gallium(III) nitride (GaN), Ga monovacancy, charge 0, spin 3/2, about C3v symmetry, nucleus: Ga with 4 N at 1.94 to 1.96 Å, 4.93 Å from the atom with the most spin; PBEsol on HSE06 geometries (remark: the isotropic part lacks core polarization); isotropic ⁶⁹Ga hyperfine coupling a -3.25 MHz; axial ⁶⁹Ga hyperfine coupling b (A∥ = a + 2b) -0.07 MHz